First-principles data

RuPd3Ni2 [P2/m] was studied in GGA-PBEsol (remark: doubtful: it relaxed to a cell whose proportions differ from the given one's by over 8%), where its B0 equals 229 GPa.

Within MACE-MPA-0 (machine-learned potential), a (100)-oriented surface of CoSiTa4 [I422] (12.2 Å film) is found to have a surface formation energy of 2.80 J/m².

Within rMS-RPBEl, Zr5Ge3N [P63/mcm] is found to have an electronic DOS in a window of about ±0.4 eV centered on the Fermi energy of 0.448 states/eV per atom.

Within TASK, Si substituting for Ga (site 3 of 3) in Ga3AlP2As2 [Pm] (8.33% Si) is found to have a theoretical largest spacing between adjacent energy levels near the Fermi level of 2.050 eV and a theoretical gap between the highest occupied and lowest unoccupied levels of 0.000 eV.

Cr9W4 [R-3m] was studied in r²SCAN, where its a equals 4.721 angstrom, its lattice constant c equals 25.99 angstrom, its mass density equals 11.95 g cm⁻³, its mean nearest-neighbor separation equals 2.449 angstrom and its mean W–neighbor distance (15 nearest neighbors) equals 2.806 angstrom.

Ge substituting for In (next to 2 Ir) in BaIrIn4 [Pmma] (1 in 16) was studied in r2SCAN+SOC, where its electronic DOS in a window of about ±0.4 eV centered on the Fermi energy equals 0.291 states/eV per atom.

A 2D slab of PdSe6WZr was studied in r²SCAN, where its a equals 3.417 angstrom, its unit cell dimension b equals 19.16 angstrom and its vertical height h between the lowest and highest atoms equals 3.897 angstrom.

Within vdW-DF2, an Ag-on-Pd substitution (13-fold site) in BPd3 [Pnma] (1 in 24) is found to have an electronic DOS in a window of about ±0.4 eV centered on the Fermi energy of 0.376 states/eV per atom.